Calculated properties

| formula | space group | case | method | remark | result |
|---|---|---|---|---|---|
| LaCo2B2 | I4/mmm | at 3 GPa | optB88-vdW | - | density of states within about 0.2 eV of the Fermi level 0.431 states/eV per atom |
| Ta4W3Al | Pmmm | - | WC | - | density of states within about 0.2 eV of the Fermi level 0.537 states/eV per atom |
| Ca-Li-Sc-In compound CaLiScIn | No. 216 | lattice parameters set to CaMgScIn values | MS2 | - | density of states within about 0.2 eV of the Fermi level 0.678 states/eV per atom; mean Fermi velocity 3.344 10⁵ m/s |
| SrCaPt3Zn | R3m | at 15 GPa | DFT-PBEsol | - | density of states within about 0.2 eV of the Fermi level 0.254 states/eV per atom |
| C1 Ge1 Si2 | No. 42 | -1.6% uniaxial deformation along [001] | DFT-r2SCAN | - | density of states within about 0.2 eV of the Fermi level 0.031 states/eV per atom; energy relative to the unstrained cell 2.326 meV/atom; uniaxial stress, positive in tension -2.860 GPa |
| Ge1 Si3 V2 W2 | No. 6 | lattice parameters set to W2Ti2Si3Ge values | DFT-PBEsol | - | density of states within about 0.2 eV of the Fermi level 0.779 states/eV per atom |
| Zn5Si | P-62m | on the lattice of Cu5Si | SOGGA11 | doubtful | density of states within about 0.2 eV of the Fermi level 0.307 states/eV per atom |
| orthorhombic Cu3Ge | - | -1.5% axial strain along [001] at fixed cross-section | vdW-DF3-opt1 | - | density of states within about 0.2 eV of the Fermi level 0.267 states/eV per atom; energy relative to the unstrained cell 2.714 meV/atom; uniaxial stress, positive in tension -3.071 GPa |